{"formula": "O-deficient site (V_O) with 2 H added, close to the a-Al₂O₃/a-InGaZnO₄ interface", "case": "in the amorphous Al₂O₃, 2.0 Å away from interface 1", "xc": "DFT-r2SCAN", "remark": "one site in one model; a lower structure may be missing; the passivant doesn't stay bonded at the defect; includes a wider rearrangement of the stack; an unsure charge correction; its depth differs with its charge; not checked against measurements", "binding energy relative to 2 separated H interstitials 5.2 Å deep in amorphous Al₂O₃ (positive for binding), with the Fermi level at the a-InGaZnO₄ VBM [eV]": -0.11, "Eb (positive = bound) vs. 2 isolated interstitial H atoms 5.2 Å into a-Al₂O₃, EF at midgap of a-InGaZnO₄ [eV]": -0.11, "Eb (positive = bound) vs. 2 isolated interstitial H atoms 5.2 Å into a-Al₂O₃, EF at the CBM of a-InGaZnO₄ [eV]": -0.11}